Calculated properties

- La2Cl5At [Pm], neutral La vacancy (next to 1 At and 8 Cl), 32-atom cell: r2SCAN mean outward shift of the defect site's first shell of neighbours 0.213 Å, largest shift of a host atom 0.566 Å